Calculated properties

formula; symmetry; case; theory; ionisation energy [eV]
TlCNS; Pbcm; (010) surface, 13.3 Å film; PBEsol; 5.6